First-principles data

[r2SCAN+rVV10] trigonal Al2CS [No. 164]: ρ = 2.64 g/cm^3, energy relative to the most stable decomposition products = -27 meV/atom, cohesive energy of the solid = 5.30 eV per atom
[DFT-r2SCAN] Mg2(BO3)F [Pnma]: ρ = 3.09 g/cm^3, energy relative to the most stable decomposition products = 4 meV/atom, cohesive energy of the solid = 5.82 eV per atom
[DFT-r2SCAN] cubic Al2Gd [No. 227]: ρ = 5.72 g/cm^3, energy relative to the most stable decomposition products = -102 meV/atom, cohesive energy of the solid = 4.30 eV per atom, Fermi-level density of states = 0.34 per eV per atom; vs lab value: density = 5.689 g/cm³ (X-ray density)
[DFT-r2SCAN] cubic O8SnSr6 [No. 225]: ρ = 4.93 g/cm^3, energy relative to the most stable decomposition products = 31 meV/atom, cohesive energy of the solid = 5.24 eV per atom
[DFT-r2SCAN] triclinic GeK2O15Si6 [No. 2]: ρ = 3.01 g/cm^3, energy relative to the most stable decomposition products = 1 meV/atom, cohesive energy of the solid = 5.97 eV per atom
[optB86b-vdW] rhombohedral Ca2ClCuO2 [No. 166]: ρ = 3.26 g/cm^3, energy relative to the most stable decomposition products = 1 meV/atom
[DFT-r2SCAN] hexagonal BRu [No. 187]: ρ = 9.24 g/cm^3, energy relative to the most stable decomposition products = -58 meV/atom, cohesive energy of the solid = 6.60 eV per atom, Fermi-level density of states = 0.25 per eV per atom
[DFT-r2SCAN] CaNiGa4 [Cmcm]: ρ = 6.11 g/cm^3, energy relative to the most stable decomposition products = 42 meV/atom, cohesive energy of the solid = 3.46 eV per atom, Fermi-level density of states = 0.31 per eV per atom
[DFT-r2SCAN] CaSc2O4 [Pnma]: ρ = 3.92 g/cm^3, energy relative to the most stable decomposition products = -17 meV/atom, cohesive energy of the solid = 6.76 eV per atom; vs lab value: density = 3.89 g/cm³
[DFT-r2SCAN] ilmenite CdO3Sn [No. 148]: ρ = 7.13 g/cm^3, energy relative to the most stable decomposition products = 1 meV/atom, cohesive energy of the solid = 4.21 eV per atom; vs lab value: CdO3Sn (perovskite type, Pnma): density = 7.615 g/cm³ (X-ray cell volume)
[r2SCAN+rVV10] tetragonal scheelite BiVO4 [I41/a]: ρ = 7.13 g/cm^3, energy relative to the most stable decomposition products = -72 meV/atom, cohesive energy of the solid = 5.32 eV per atom; vs lab value: BiVO4 (pucherite, Pbcn): density = 6.69 g/cm³
[DFT-r2SCAN] AlCTa2 MAX phase [No. 194]: ρ = 11.69 g/cm^3, energy relative to the most stable decomposition products = 6 meV/atom, cohesive energy of the solid = 7.34 eV per atom, Fermi-level density of states = 0.31 per eV per atom; vs lab value: density = 11.82 g/cm³
[DFT-r2SCAN] MAX-phase GaNV2: ρ = 6.60 g/cm^3, energy relative to the most stable decomposition products = -6 meV/atom, cohesive energy of the solid = 5.09 eV per atom, Fermi-level density of states = 0.68 per eV per atom
[DFT-r2SCAN] orthorhombic Mg2O3Zn [No. 71]: ρ = 4.77 g/cm^3, energy relative to the most stable decomposition products = 30 meV/atom, cohesive energy of the solid = 4.73 eV per atom
[DFT-PBEsol] cubic STb [No. 221]: ρ = 8.34 g/cm^3, Fermi-level density of states = 0.87 per eV per atom; vs lab value: STb (NaCl type, Fm-3m): density = 7.56 g/cm³
[r2SCAN+rVV10] AgIn3P2Se2 [P-4m2]: ρ = 5.26 g/cm^3, energy relative to the most stable decomposition products = 12 meV/atom, cohesive energy of the solid = 3.37 eV per atom
[r2SCAN+rVV10] Al2Sn4O10(O2) [P-1]: ρ = 4.70 g/cm^3, energy relative to the most stable decomposition products = 344 meV/atom, cohesive energy of the solid = 4.98 eV per atom
[r2SCAN+rVV10] orthorhombic SSi [No. 36]: ρ = 2.26 g/cm^3, energy relative to the most stable decomposition products = 75 meV/atom, cohesive energy of the solid = 4.43 eV per atom; vs lab value: SSi (phase not stated): density = 1.85 g/cm³
[DFT-r2SCAN] orthorhombic Cu4Pr3Si4 [No. 71]: ρ = 6.46 g/cm^3, energy relative to the most stable decomposition products = 76 meV/atom, Fermi-level density of states = 0.23 per eV per atom
[DFT-r2SCAN] orthorhombic CaO3Sn2 [No. 62]: ρ = 4.83 g/cm^3, energy relative to the most stable decomposition products = 98 meV/atom, cohesive energy of the solid = 4.84 eV per atom
[DFT-r2SCAN] orthorhombic O4Pb2Pt [No. 55]: ρ = 9.67 g/cm^3, energy relative to the most stable decomposition products = 5 meV/atom, cohesive energy of the solid = 4.26 eV per atom
[DFT-r2SCAN] Hf7ZrO16 [P-1]: ρ = 9.55 g/cm^3, energy relative to the most stable decomposition products = 0 meV/atom, cohesive energy of the solid = 7.78 eV per atom
[DFT-r2SCAN] tetragonal Ga2MgN4Sn [No. 121]: ρ = 5.59 g/cm^3, energy relative to the most stable decomposition products = 44 meV/atom, cohesive energy of the solid = 4.26 eV per atom
[DFT-r2SCAN] In2GeSe [I-42d]: ρ = 5.34 g/cm^3, energy relative to the most stable decomposition products = 0 meV/atom, cohesive energy of the solid = 3.14 eV per atom